coesite (silicon(IV) oxide) (C2/c, no. 15), +1.6% biaxial strain in the (010) plane, other dimensions held; N12; effective mass of electrons 0.51 m₀ [observed: SiO2 (amorphous): electron mass 0.5 m_e (film, tunnelling effective mass, thermally grown thin oxide, Fowler-Nordheim tunnelling)]
RbKGeF6 (P312, no. 149); PBEsol+D3(BJ); mean atomic volume 18.3 Å3/atom
ScAgSe2 (P212121); SevenNet-l3i5+D3(BJ) (machine-learned potential); ΔE relative to P3m1 -29.45 meV per atom
COTe (R3m, no. 160); r2SCAN+D3(BJ); mean atomic volume 27.5 Å3/atom
CuBa2Fe2N3 (C2/c, no. 15); MACE-MPA-0 (machine-learned potential); lowest zone-centre optic mode frequency (negative when imaginary) 69.43 cm^-1
TiAuAg (I4mm, no. 107); r²SCAN; density of states N(E) averaged over approximately EF ± 0.2 eV 0.463 states/eV per atom; mean Fermi speed 3.491 10⁵ m/s; spin polarisation near the Fermi level 39.62 %; maximum site-projected spin moment 0.550 μB
Au3Al (I4/mmm, no. 139); r2SCAN-L; density of states N(E) averaged over approximately EF ± 0.2 eV 0.317 states/eV per atom; mean Fermi speed 10.38 10⁵ m/s
Ca2SrAl2As4 (C2/m, no. 12); HSE (remark: doubtful); calculated Eg 0.55 eV
FeCo2Ge (P4/mmm, no. 123), +0.8% biaxial strain in the (001) plane; TM; density of states N(E) averaged over approximately EF ± 0.2 eV 0.454 states/eV per atom; mean Fermi speed 3.859 10⁵ m/s; spin polarisation near the Fermi level -15.26 %; maximum site-projected spin moment 2.808 μB
LiCuSO4 (I-4, no. 82); vdW-DF; lowest zone-centre optic mode frequency (negative when imaginary) 84.93 cm^-1
MnFe8Pt2Pd (Amm2, no. 38); HSE (remark: not the ground state); spin polarisation near the Fermi level -47.10 %; maximum site-projected spin moment 4.092 μB
Cu2CdSiS4 (Pmn21), +0.75% biaxial strain in the (010) plane; GGA-PBEsol; calculated Eg (direct) 1.003 eV [observed: unstrained Cu2CdSiS4 (orthorhombic, Pmn21): band gap 2.45 eV]
In5Al3PSb7 (Pmm2); HSEsol; calculated Eg 0.56 eV
Zr2TiCo3Cu6 (Cmcm, no. 63); GGA-PBEsol; formation energy -0.18 eV/atom
Cu2HgSiSSe3 (Cm); HSE; calculated Eg 1.10 eV
Ag3CuSe2 (R32, no. 155); r²SCAN; formation energy -0.11 eV/atom